Computed values

r2SCAN+rVV10 gives SiSe (Pmna, no. 53) a net spin moment of 0.00 μB/atom.